DFT results

gas-phase dissociation TiCp(OH) → Ti(OH) + Cp
functional: ωB97M-V//ωB97X-D3(BJ)
remark: not checked against measurements; a ground state's spin is unsure
bond dissociation energy D_0: 4.53 eV

amorphous SiOCN with 11% H (modelled as Si40O40N18C10H14), one He atom, at one cell's bottleneck, in a ring of 9 Si, 1 C, 3 N and 5 O atoms, centred 2.14 Å from the nearest atom of the undisturbed glass, closest contact He to H 2.19 Å, at the transition state
functional: r2SCAN+rVV10
remark: the glass is a bond-switching model
highest harmonic eigenfrequency of the guest with the glass immobilised: 460 cm^-1
harmonic wavenumber ν̃ of the 2nd highest guest mode in a rigid glass matrix: 140 cm^-1

solid Zr(C8H13O3)2(OiPr)2 (C8H13O3 has SMILES CC([O-])=CC(=O)OC(C)(C)C), molecular crystal, space group C2/c, 2 formula units per primitive cell, an ordered model of a disordered crystal
functional: rev-vdW-DF2
remark: this method missed its lab check on differences between like compounds; this functional's sublimation energies depend on the pseudopotentials
electronic sublimation energy (no vibrational corrections): 140.8 kJ/mol
heat of sublimation at 298 K (approximated as static energy − 2RT): 135.8 kJ/mol
E(unrelaxed isolated molecule) − E(crystal per molecule): 150.3 kJ/mol
intramolecular energy change on going from the crystal conformation to the relaxed gas-phase conformation: -9.5 kJ/mol

loss of H⁺ and H2O from [Ga(C2HO4)(H2O)5]²⁺ to give [Ga(C2O4)(H2O)4]⁺ in aqueous solution, ligand, in any protonation state: oxalate
functional: ωB97M-V/SMD//B3LYP-D4 with no outer waters and a literature proton hydration energy
remark: this method missed its lab check; the method's mean absolute error on like measurements is 4.1 log units
acid ionization constant (pK_a) at 25 °C: -9.5
standard Gibbs free energy change for the reaction at 25 °C: -54.3 kJ/mol

InGaZnO4 in the amorphous state, O atom (bonded to 1 Ga and 2 Zn at 1.82 to 1.98 Å), defect-free, quenched sample 5
functional: HSE06 on r2SCAN geometries
remark: such values missed their lab check; a learned potential made the glass
¹⁷O quadrupolar coupling constant C_Q: 5.38 MHz

isolated Ru adatom at the B-type step (triangular microfacet) on Co(0001)
functional: transition-state theory on RPBE
remark: the same calculation in r2SCAN+rVV10 missed its lab check on barriers
hopping rate per path along the step edge, at its foot, at 25 °C: 4.7e+06 s⁻¹
hopping rate per path along the step edge, at its foot, at 100 °C: 6.3e+07 s⁻¹
hopping rate per path along the step edge, at its foot, at 250 °C: 1.2e+09 s⁻¹
hopping rate per path along the step edge, at its foot, at 400 °C: 6.3e+09 s⁻¹

interstitial O in amorphous In-Ga-Zn oxide (In:Ga:Zn = 3:1:1), at a site where it rests at charge 0 as a peroxide ion, with O bonded to Zn at 2.01 Å, Zn at 2.01 Å, Zn at 2.09 Å, and O bonded to Zn at 1.95 Å, In at 2.42 Å, Zn at 2.46 Å, Fermi level at the conduction band minimum, against ½O2
functional: DD-PBE0
remark: a learned potential made the glass; not checked against measurements, and a related check on crystals missed; a single hole may be bound too weakly; one site in one model
E^f (q = -1): 0.40 eV

orthorhombic HfO2(100) on amorphous Al2O3, mean line of the regular Al atoms inside the amorphous Al2O3 in a stack
functional: PBEsol on HSE06 geometries
remark: one small model of the interface; the frozen core made Al's shifts 12% off in test molecules
1σ site-to-site variation in initial-state ΔBE(Al 2p): 0.29 eV

vapor-phase exchange reaction of SnCl4 with SiH3N(CH3)2 yielding Sn(N(CH3)2)Cl3 and SiH3Cl
functional: ωB97M-V//ωB97X-D3(BJ)
κ_Eckart (highest TS, 100 °C): 1
κ_Eckart (highest TS, 200 °C): 1
κ_Eckart (highest TS, 300 °C): 1
κ_Eckart (highest TS, 400 °C): 1

one Pd atom on free-standing monolayer 1H-MoSe2 with a vacancy of one Mo and all its six Se neighbours
functional: rev-vdW-DF2 on r2SCAN+rVV10 geometries
remark: the same calculation in r2SCAN+rVV10 missed its lab check; includes a lasting relaxation of the sheet; the empty opening is metastable
adsorption energy at the most stable site, relative to the isolated atom (positive = bound): 5.17 eV
relative energy of the permeation transition state (reference: isolated atom): -4.53 eV
energy at the most stable site relative to an adatom on the pristine sheet: -3.00 eV
relative energy of the pass-through transition state (zero: adatom on pristine sheet): -2.35 eV

HCHO adspecies on the Si termination of NiSi2(111)
functional: optB88-vdW//rev-vdW-DF2
remark: the same calculation in rev-vdW-DF2 missed its lab check
adsorption energy E_ads (negative = bound): -1.53 eV
formation energy relative to CH4(g), H2O(g) and H2(g): 0.74 eV

wurtzite CdSe, W_Cd
functional: r2SCAN+rVV10
nearest-neighbour W–Se distance, charge state +1: 2.48 Å
Δr(W) from the lattice site, q = +1: 0.10 Å